Ga-Zn-O in the amorphous phase (Ga:Zn at. ratio 1:1), O atom (bonded to 3 Ga; 3.65 Å from the defect) at interstitial H (charge -1; as H on metal; nearest metals Zn at 1.7 Å, Zn at 1.7 Å, Zn at 3.2 Å, Ga at 3.3 Å and Ga at 3.3 Å) / LAK on r2SCAN geometries (remark: such values missed their lab check; a learned potential made the glass; usually not the lowest form at this charge) / C_Q (e²qQ/h) of ¹⁷O: 5.18 MHz
single F atom inserted into amorphous Ti₄₂C₁₇N₄₁, mean over cells / r²SCAN (remark: not checked against measurements; a site's energy may be too low, if the glass itself settled; a cell of the glass isn't fully settled; a most stable site has a host atom moved to another place, and a lower one may have been missed; the glass itself settled at a site, which makes this unsure; a learned potential made the glass) / ΔZPE of the solution energy at the ground-state site, from gas-phase F₂: 0.03 eV
Ni(CH₂CHCH₂)₂* → Ni(CH₂CHCH₂)(CH₂CHCH)* + H* over Si-terminated NiSi₂(111) in the presence of 5.2 CH₃ per nm², 1.15 nm² cell / rev-vdW-DF2 (remark: this method missed its lab check on clean surfaces' barriers) / forward barrier E_a,fwd, referenced to the adsorbed reactant: 1.36 eV / apparent activation barrier, referenced to the gas-phase reactant: -0.26 eV / transition-state energy relative to that on the clean surface, both referenced to the gas phase: 1.29 eV
bare TiN(100), surface Ti atom (bonded to 5 N, and to Cl of the adsorbate; 0.1 Å below the adsorbate-free surface's top heavy atom; one of 2 alike) beside intact adsorbed HfCp2Cl2, coverage 0.86 per nm² / r2SCAN ΔSCF on r2SCAN+rVV10 geometries (remark: its lab check passed, but had no case like this) / Ti 2p3/2 CLS relative to the substrate component: 0.16 eV / initial-state Ti 2p3/2 chemical shift referenced to the substrate signal: 0.26 eV / final-state (screening) contribution to the Ti 2p3/2 binding energy shift from the substrate line: -0.10 eV
Ga1 Sb1, interstitial B (Bᵢ), in the lowest form on its migration path / HSE06 (remark: a rival form or path lies close; not checked against measurements) / P_min (q = +1, E_F at VBM), lowest principal value of the elastic dipole tensor P_ij (P > 0 for expansion): -1.3 eV / middle eigenvalue of the elastic dipole tensor, charge state +1, E_F at the valence band maximum (positive for lattice expansion): -1.3 eV / highest elastic dipole principal value for the defect with charge +1, Fermi level at the top of the valence band (expansion positive): 15.2 eV
clean InP(110) slab, F atom (bonded to P of the surface) of reacted ClF3 (split into Cl (on In and P), 2 × F (on In) and F (on P)), coverage 0.68 per nm² / PBEsol ΔSCF on r2SCAN+rVV10 geometries (remark: not checked against measurements; other products may be lower) / E_B(F 1s) minus mean E_B of the 3 F bonded to Cl in gaseous ClF₃: -2.00 eV
monoclinic HfO₂, Hf-site Lu next to a vacancy on the O sublattice (Lu(Hf)–V(O)), charge 0, spin 1/2, on the O site with 3 Hf at a mean 2.08 Å, about C1 symmetry, nucleus: Lu with 6 O at 2.13 to 2.27 Å, part of the defect, 4.05 Å from the atom with the most spin / DD-PBE0 on HSE06 geometries / integrated spin magnetization in the atom's Voronoi volume: 0.155 electrons
Ru substituting for Al at the Σ5 (310)[001] symmetric tilt grain boundary in θ-CuAl2, 1.1 solute atoms per nm² / r2SCAN + Landauer transport (remark: this method missed its lab check on pure metals' clean boundaries; may include another fault beside the boundary; may not be converged) / segregation-induced change in GB specific resistance: 0.223 fΩ m² / specific resistance (resistance × area): 0.725 fΩ m² / mean probability of electron backscattering at the interface: 40.2 % / areal Landauer conductance: 0.5540 ×10¹⁵ S/m²
NH₂ adsorbed on the silicon-terminated (112) face of tetragonal WSi₂ already covered with 7.2 nitrogen atoms per square nanometer, 1.24 nm² cell / rev-vdW-DF2 (remark: the surface itself rearranges) / shortest N–Si bond length between adsorbate and surface: 1.70 Å / internal N-H bond length of the adsorbate: 1.02 Å
adsorbate-free Rh(111), band of the skeletal bend at Ni bonded to three C and three Rh (mixed with the skeletal bend at C bonded to Ni and O; Rh-C stretch of C bonded to Ni, O and Rh; one mode per cell) at the reacting site after the step Ni(CO)4 → Ni(CO)3* + CO*, 1.0 nm² cell / GGA-PBEsol (remark: such values missed their lab check in r2SCAN+rVV10; the product may have lower forms) / band position (harmonic approximation): 484 cm-1
Ge, interstitial vanadium, at the measured lattice, charge +1, spin 2, about Td symmetry, nucleus: Ge with 4 Ge at 2.45 Å, 6.33 Å from the atom with the most spin, mean of 24 alike / DD-PBE0 on HSE06 geometries (remark: a mean over unlike nuclei or directions; the isotropic part lacks core polarization) / a_iso(⁷³Ge): -0.63 MHz / ⁷³Ge dipolar hyperfine constant T (A∥ = a_iso + 2T): -0.04 MHz
α-cristobalite SiO₂ (101) with silanol number α_OH = 4.9 nm⁻² (single silanols), O atom (in HIOSb; bonded to H and Sb; accepting an H bond from O, donating an H bond to O) of the adsorbed product of the step O-SbI2* + H2O → O-SbI(OH)* + HI (earlier: SbI3 binds at O-H and loses I as HI), coverage 0.61 per nm² / r2SCAN ΔSCF on r2SCAN+rVV10 geometries (remark: not checked against measurements; the product may have lower forms; less sure, as electrons probably drifted into a level that the hole pulls down) / E_B(O 1s) − E_B(O 1s of O bonded to 2 H in gas-phase H₂O): -2.20 eV / O 1s core-level shift minus its initial-state part, relative to O bonded to 2 H in gas-phase H₂O: -3.01 eV
In-Zn-O in the amorphous phase (In:Zn at. ratio 1:2), O atom (bonded to 3 Zn; 1.67 Å from the defect) at interstitial H (charge -1; as a hydroxyl; nearest metals Zn at 2.2 Å, Zn at 2.5 Å, Zn at 2.6 Å, In at 2.8 Å and In at 2.9 Å) / LAK on r2SCAN geometries (remark: such values missed their lab check; a learned potential made the glass; it may ionize in a larger cell; metals trap two of the electrons, and in HSE06 such forms are almost never as stable as charge +1) / C_Q (e²qQ/h) of ¹⁷O: 4.12 MHz
NaTaO₃ in its perovskite form, (111) film at -2% biaxial strain, space group P21/c, pseudocubic axes a ≤ b ≤ c, single domain at 0 K and fixed strain / r2SCAN+rVV10 with PBEsol's Born charges and ε∞ (remark: this method missed its lab check; its force constants are noisier than usual; the soft mode is very sensitive to the pseudopotentials) / mean static dielectric constant ε_0: 85.8 / out-of-plane static dielectric constant: 104 / static dielectric constant along a: 76.9 / static κ along the b axis: 90.2 / static dielectric constant along c: 90.2
α-Al₂O₃ (R3̄c, #167), Al-site Mg next to O-site N (Mg(Al)–N(O)), charge 0, spin 1, about C1 symmetry, nucleus: Al with 5 O at 1.83 to 1.96 Å and 1 N at 1.93 Å, 1.93 Å from the atom with the most spin / DD-PBE0 on HSE06 geometries / ²⁷Al C_Q: -3.20 MHz / integrated spin magnetization in the atom's Voronoi volume: 0.003 electrons
Al₂O₃ on the As-terminated In₀.₅Ga₀.₅As(001) surface, As atom (bonded to 1 Ga at 2.45 Å, 1 Al at 2.58 Å and 1 In at 2.67 Å; 1.7 Å from the defect's centre; 0.8 Å into the In0.5Ga0.5As from the interface) at an As dangling bond (backed by one Al, one Ga and one In) with added F (charge -2; 0.1 Å into the In0.5Ga0.5As from the interface) in a stack / PBEsol ΔSCF on HSE06 geometries (remark: atoms' shifts narrowly missed their lab check; one small model of the interface; the alloy is an ordered stand-in; the passivant doesn't stay bonded at the defect; the defect has rebonded away from its first site) / As 3d core-level shift relative to the same atom in the defect-free structure: -1.40 eV / initial-state component of the As 3d CLS vs. the same atom in the defect-free cell: -1.11 eV / As 3d chemical shift due to final-state effects, relative to the same atom in the defect-free system: -0.29 eV
free-standing GeO₂(101) thin film (rutile, P42/mnm, 6 cation layers), 2×1 cell, with 5 HF taken up on each face per 46 Å² cell / one-shot HSE06 on r2SCAN+rVV10 orbitals and geometries (remark: not checked against measurements; some molecules are loosely bound and turn easily; sensitive to the arrangement of H; the k-mesh can miss a band edge) / E_EA from the bulk CB edge on the high-vacuum-level side of the film: 5.34 eV / bulk-referenced electron affinity (lower-vacuum-level side): 4.82 eV
Ru (P63/mmc), Mn-N pair (Mn on Ru's site and interstitial N), 96-site supercell, 1.78 Å apart, sharing no host neighbours, N beside 3 Ru / r²SCAN / closest N-Ru contact: 1.87 Å
Si(100)-(2×1), with one H on each dimer atom, then modified (H replaced by Br: 1.7 per nm²), recoil ejection of SiBr from the surface, kick along the outward normal to the group SiBr as a whole, which has 3 Si-Si bonds to the surface and whose Si lies 2.08 Å below the highest atom, 1.18 nm² cell at 0 K / r2SCAN+rVV10 on r2SCAN geometries (remark: the same calculation in r2SCAN missed its lab check on differences between elements' cohesive energies) / energy cost of removing a neutral SiBr group with both fragment and surface held rigid: 6.65 eV
zinc-blende GaAs (F-43m), Si on As's site next to a vacancy of Ga, net spin 0 μB at charge -2 and 1 μB at charge -3 / DD-r2SCAN (remark: the pair isn't bound at some charges; such values missed their lab check) / emission FWHM at 0 K for hole capture in charge state -3: 0.11 eV
non-crystalline HfAl₂O₅, one Kr atom, at one cell's bottleneck, in a ring of 5 Al and 5 O atoms, centred 1.17 Å from the nearest atom of the undisturbed glass, closest contact Kr to Al 2.48 Å / rev-vdW-DF2 on r2SCAN+rVV10 geometries (remark: not checked against measurements; a learned potential made the glass; bonds of the glass change; a lower path may be missing) / permeation barrier (highest point on the lowest-barrier path through the glass, relative to the free gas): 5.88 eV / bottleneck energy of the easiest diffusion path through the glass, relative to the most stable site: 4.11 eV
SiH₃CH₃* → SiH₂CH₃* + H* step on Co/Si-terminated CoSi(100) carrying 0.6 preadsorbed 1,4-diisopropyl-1,4-diazabutadiene (iPr-dad) ligands per nm², 1.56 nm² cell, iPr-dad: 1,4-diisopropyl-1,4-diazabutadiene / harmonic transition-state theory on r2SCAN+rVV10//rev-vdW-DF2 (remark: the same calculation in rev-vdW-DF2 missed its lab check on clean surfaces' barriers; the energy of spin polarization is rev-vdW-DF2's; an adsorbed state may be short-lived; it may split as it lands; the slab's lower magnetic state isn't used) / 200 °C forward rate constant, log10(k/s⁻¹): 11.0 / 300 °C forward rate constant, log10(k/s⁻¹): 11.4 / 400 °C forward rate constant, log10(k/s⁻¹): 11.7
Ga1 N1, Ga-site Sr (Sr(Ga)), charge +1, spin 1, about Cs symmetry, nucleus: Sr with 5 N at 2.30 to 3.00 Å, part of the defect, 2.34 Å from the atom with the most spin / PBEsol on HSE06 geometries / integrated spin magnetization in the atom's Voronoi volume: 0.076 electrons
the aqueous equilibrium [Ru(OH)4(H2O)2] + C5H8O2 ⇌ [Ru(C5H7O2)(OH)3(H2O)] + 2 H2O, ligand, in any protonation state: acetylacetonate / r2SCAN-D4/SMD//B3LYP-D4 with no outer waters (remark: not checked against measurements, and ωB97M-V/SMD's mean absolute error on binding constants is 9.3 log units) / log10(K_eq) at T = 25 °C: 11.5
InAlP2 (P-4m2) with Ge on 12.5% of the Al sites (1.4×10²¹ cm⁻³), ordered alloy, periodic array of neutral dopants, at the undoped r2SCAN lattice, no spin-orbit coupling / TASK on r2SCAN geometries (remark: not checked against measurements) / calculated center of gravity of the minority-spin in-gap impurity band relative to the valence-band maximum: 2.32 eV / calculated lower edge of the spin-down (minority) in-gap impurity band relative to E_V: 2.04 eV / calculated top of the spin-down (minority) in-gap impurity band, referenced to the valence band top: 2.43 eV / minority-spin in-gap impurity band filling: 1 % / proportion of the impurity-induced minority-spin gap states residing on germanium: 30 % / fraction of the minority-spin in-gap impurity band localized on the nearest neighbors of Ge: 44 %
H-containing amorphous SiOCN (11 at.% H, simulated as Si₄₀O₄₀N₁₈C₁₀H₁₄), reaction Si-C + H2S → Si-SH + H-C of one molecule with one Si-C bond, at one 1.88 Å bond picked as typical, with the attacked Si bonded to 2 O, 1 N and 1 C, and the leaving C to 4 Si at angles of 105°, 111° and 122° to the bond / rev-vdW-DF2 on r2SCAN+rVV10 geometries (remark: the same calculation in r2SCAN+rVV10 missed its lab check on reaction energies; the glass is a bond-switching model) / energy of reaction from the separated gas molecule and glass, negative when energetically favored: 0.92 eV
shorted metal-insulator-metal capacitor with TiC(110) electrodes and a wurtzite AlN(0001) dielectric, 8 cation planes thick, rock-salt TiC strained to fit the film, single domain, at the interface that the polarization points toward / r2SCAN+rVV10 (remark: not checked against measurements; an electrode reconstructed; an interface reacted) / out-of-plane separation Δz between the film's outermost cations and the electrode's terminating plane: 2.09 Å / Δz_buckling (first electrode layer): 0.43 Å / total Bader charge in the interface-side half of the electrode slab: -5.30 e/nm² / average Bader charge per N atom in the film's outermost N layer: -2.38 e / maximum height of the film's N atoms above its outermost cation plane: -0.34 Å
anatase TiO₂, Ti-site Ni (Ni(Ti)), charge 0, atom: Ti with 6 O at 1.91 to 2.01 Å, 3.0 Å from the defect / HSE06 ΔSCF on r2SCAN geometries (remark: such values missed their lab check, which had only other elements; metastable, as the same atoms form a lower defect) / Ti 2p core-level shift relative to the perfect crystal: -0.06 eV
thermal ALD of HfSi on Si-terminated HfSi(210) (axes b < c < a) from Hf(CH3)2Cp2, then SiH3N(CH3)2, doses: 10 Pa for 2 s then 100 Pa for 10 s, with 5 s purges / a mean-field microkinetic model on RPBE//rev-vdW-DF2 (worse than guessing on published processes) (remark: this model missed its lab check; the model has no sink for the precursor's carbon, so any that stays limits growth; no growth of HfSi; that may be false, as this functional puts deposition too far uphill) / net Hf growth per cycle at 100 °C: 0.00 atoms/nm² / net Si growth per cycle at 100 °C: 0.00 atoms/nm² / net Hf growth per cycle at 200 °C: 0.00 atoms/nm² / net Si growth per cycle at 200 °C: 0.00 atoms/nm² / net Hf growth per cycle at 300 °C: 0.00 atoms/nm² / net Si growth per cycle at 300 °C: 0.00 atoms/nm²
reaction Al(N(CH3)2)3* → Al(N(CH3)2)2* + N(CH3)2* on Al/Cu-terminated η2-CuAl(001) (axes b < c < a) / r2SCAN+rVV10//rev-vdW-DF2 (remark: the same calculation in rev-vdW-DF2 missed its lab check) / forward barrier E_a,fwd, referenced to the adsorbed reactant: 1.09 eV / apparent activation barrier, referenced to the gas-phase reactant: -2.20 eV
β-Si₃N₄(0001) at surface densities of 6.0 Cl nm⁻² and 6.0 NH nm⁻², etch step (*N)SiCl3 + Cl2(g) → *NCl + SiCl4(g) (Cl2 breaking the last Si-N back bond; once the site has reacted with 2 HCl), 1.50 nm² cell / rev-vdW-DF2//r2SCAN+rVV10 (remark: r2SCAN+rVV10 missed its lab check on barriers; a lower path may exist; includes the strain of a crowded layer) / activation energy from the adsorbed state: 1.78 eV / TS energy relative to isolated reactants: 1.55 eV / energy barrier for the back reaction from the adsorbed product complex: 2.64 eV / overall reaction barrier, taken as the greatest climb from any state to a later one on the energy profile including desorption: 1.78 eV
first intermediate in the aqueous cleavage of the Si-N bond of SiF2-NH in the ring SiF2NH(SiH2NH)3 (a cluster model of silicon nitride) by HF, 3 further explicit waters, etchant at 1 mol/L, associative path; at this point: adduct / B3LYP-D4/C-PCM / Si–N distance to the leaving group: 1.733 Å